Task: estimate the HISS+SOC result for hexagonal Ge1 Nb3 Si2 Ti3 (space group P-62m, hexagonal).
Answer: DOS near EF (about ±0.4 eV) 0.487 states/eV per atom

Task: estimate the DFT (r2SCAN) result for Ca2Rh6B (space group Fm-3m).
Answer: DOS near EF (about ±0.2 eV) 0.649 states/eV per atom